Calculated properties

According to r²SCAN+rVV10, the (100) surface of CrP2 in C2/m (7.1 Å film) has an electronic density of states near the Fermi level (within about 0.2 eV) of 0.483 states/eV per atom.
According to HSEsol, the (001) facet of Pd₄As in P4̄2₁c, #114 (8.5 Å film) has an electronic density of states near the Fermi level (within about 0.2 eV) of 0.398 states/eV per atom.